Rh8PdPt2 (space group C2/m, No. 12); r2SCAN; plasma frequency 6.69 eV; √⟨v_F²⟩ 4.13 ×10⁵ m/s; ρ_0λ product 4.92 ×10⁻¹⁶ Ω m²; lowest plasma frequency ω_p 6.28 eV; largest principal plasma frequency 7.14 eV; resistivity × MFP along the best axis 4.39 ×10⁻¹⁶ Ω m²
Sr2ZrIr4Ge3 (space group P-4m2, No. 115); r2SCAN; closest Ir–Ge contact distance 2.49 Å; closest Zr–Ir contact distance 2.63 Å; closest Sr–Ge contact distance 3.24 Å
C7H16AgB11N4 (space group P-1, No. 2); r²SCAN+rVV10; 4d orbital population per Ag atom (occupied states) 9.8; occupied Ag 4d band center relative to the valence band maximum -0.99 eV; 2p orbital population per B atom (occupied states) 2.3; occupied B 2p band center relative to the valence band maximum -2.78 eV; 2p orbital population per C atom (occupied states) 2.6; occupied C 2p band center relative to the valence band maximum -5.29 eV
HfNiRhGa (space group F-43m, No. 216); r2SCAN; incompressibility 188 GPa
Sc2Mg2Ni (space group I4/mmm, No. 139); r2SCAN; resistivity–mean free path product along the worst axis 32.5 ×10⁻¹⁶ Ω m²
Y3Ir2 (space group P-3m1, No. 164); r2SCAN; average Y Bader charge 1.58 e; average Ir Bader charge -2.36 e
Au6In5 (space group Cmmm, No. 65); r2SCAN; average Au Bader charge -0.65 e; average In Bader charge 0.78 e
Tl2TiW3O12 (space group R-3m); r2SCAN; electron density-of-states effective mass 4.3 mₑ; conduction-band effective DOS at 300 K 2.2e+20 per cm³; energy distance from the lowest conduction band to the next 0.00 eV; effective hole mass 2.4 mₑ; m_dh* 8.4 mₑ; effective density of states in the valence band at 300 K 6.1e+20 per cm³
Pd6Ag5Al (space group Cmmm, No. 65); r2SCAN; Pd 4d partial density of states at the Fermi level per eV per Pd atom 0.14; Ag 4d partial density of states at the Fermi level per eV per Ag atom 0.049; Al 3p partial density of states at the Fermi level per eV per Al atom 0.26
CsTl2AgI4 (space group Cmcm); r²SCAN+rVV10; cell volume per atom 43 Å³/atom
Sc6P2OS3 (space group C2/m); r2SCAN; 3d orbital population per Sc atom (occupied states) 1.8; occupied Sc 3d band center relative to the Fermi level -3.40 eV; 3p orbital population per P atom (occupied states) 4.0; occupied P 3p band center relative to the Fermi level -3.71 eV; 2p orbital population per O atom (occupied states) 5.0; occupied O 2p band center relative to the Fermi level -6.38 eV
Ti2FeNiPt2Al2 (space group P-4m2, No. 115); r2SCAN; elastic constant C11 296 GPa; elastic constant C12 99.6 GPa; elastic constant C13 165 GPa; elastic constant C33 231 GPa; elastic constant C44 95.8 GPa; elastic constant C66 33.2 GPa
C12H8ClN3OS (space group P-1); r²SCAN+rVV10; conduction-band effective mass 7.20 mₑ
Ti4Mo3Pt (space group Pmmm); r2SCAN; reflectance (λ = 450 nm) 52 %; reflectance (λ = 550 nm) 56 %; reflectance (λ = 633 nm) 59 %; reflectance (λ = 650 nm) 60 %
Ca2Mg3Zn3Ge3 (space group P-62m, No. 189); r2SCAN; small-sphere absorption in water over the 400–700 nm range 8.4 μm²/μm³; small-sphere absorption in water over the 700–1350 nm range 5.3 μm²/μm³
CsK2FeCl5 (space group I4/mcm); r²SCAN+U+rVV10 shifted to the HSE06 gap; long-wavelength refractive index 1.66; electronic dielectric constant 2.75; index of refraction n for 589 nm light 1.68; long-wavelength birefringence 0.011; birefringence (λ = 589 nm) 0.012; Abbe's number 41